| formula | space group | case | functional | remark | result |
|---|---|---|---|---|---|
| orthorhombic TaRh₆Pt₅ | Cmmm | (010)-oriented surface, thickness t = 17.4 Å | DFT-r2SCAN | - | D(E) averaged from about 0.2 eV below to about 0.2 eV above EF 1.180 states/eV per atom |
| Hf3TaSe4Te4 | Cm | sheet, 1 layer | r2SCAN+D3(BJ) | - | D(E) averaged from about 0.2 eV below to about 0.2 eV above EF 0.381 states/eV per atom |
| tetragonal Sc₅CoGa₄ | P4/mmm | (110)-oriented surface, thickness t = 9.1 Å | DFT-r2SCAN | - | D(E) averaged from about 0.2 eV below to about 0.2 eV above EF 0.526 states/eV per atom; spin polarization ratio near the Fermi energy -3.44 %; maximum local spin moment 1.524 μ_B |
| epsilon-Au₃In | - | (001)-oriented surface, thickness t = 10.3 Å | DFT-r2SCAN | - | D(E) averaged from about 0.2 eV below to about 0.2 eV above EF 0.320 states/eV per atom |
| orthorhombic MnCoB₂ | Pmc2₁ | (010)-oriented surface, thickness t = 11.9 Å | DFT-HSE06 | doubtful: the cells may be in different spin or electronic states, so their differences needn't come from the stated change | D(E) averaged from about 0.2 eV below to about 0.2 eV above EF 0.123 states/eV per atom; spin polarization ratio near the Fermi energy 65.46 % |
| CoPd2Ni4 | R3m | (11-20) surface, 6.4 Å film | DFT-r2SCAN | - | D(E) averaged from about 0.2 eV below to about 0.2 eV above EF 0.832 states/eV per atom; spin polarization ratio near the Fermi energy -57.81 %; maximum local spin moment 2.163 μ_B |
| InGaNAs | P3m1 | - | DFT-PBEsol | - | D(E) averaged from about 0.2 eV below to about 0.2 eV above EF 0.110 states/eV per atom |
| Ta3Al | Cmcm | (010) surface, 4.7 Å film | r2SCAN+rVV10+SOC | - | D(E) averaged from about 0.2 eV below to about 0.2 eV above EF 0.956 states/eV per atom |
| tetragonal Hf₄VGa₃ | I4/mcm | (101)-oriented surface, thickness t = 11.6 Å | DFT-PBEsol | - | D(E) averaged from about 0.2 eV below to about 0.2 eV above EF 1.048 states/eV per atom |
| monoclinic Y₂Cr₂C₃ | C2/m | (010)-oriented surface, thickness t = 8.4 Å | DFT-HSE06 | - | D(E) averaged from about 0.2 eV below to about 0.2 eV above EF 0.329 states/eV per atom |
| CuInSn | P4/nmm | - | DFT (LDA) | - | D(E) averaged from about 0.2 eV below to about 0.2 eV above EF 0.391 states/eV per atom |
| Ca5Mg4Y | P4/mmm | (110) surface, 10.9 Å film | HSEsol | doubtful | D(E) averaged from about 0.2 eV below to about 0.2 eV above EF 0.798 states/eV per atom |